Simulation summary

At the transition-state theory on r2SCAN+rVV10 level, the reaction RuCpEt(CO)2 → Ru(C5H5)Et(CO)* + CO (RuCpEt(CO)2 = dicarbonyl(cyclopentadienyl)(ethyl)ruthenium) at a full inhibitor layer of (dimethylamino)trimethylsilane (bound by SiMe3(NMe2) + H* → SiC3H9* + C2H7N; 2.8 per nm²), less one molecule per cell, on a-SiO2 (4.1 OH/nm²) (1.45 nm² cell, gas at 10 Pa) (remark: not checked against measurements; one patch of a glass that a learned potential made; the slab has a lower form; with estimated vibrations) shows a log10 of the net rate per site in s⁻¹, ignoring competing reactions (150 °C) of -21.3, a log10 of the net rate per site in s⁻¹, ignoring competing reactions (250 °C) of -17.5 and a log10 of the net rate per site in s⁻¹, ignoring competing reactions (350 °C) of -14.8.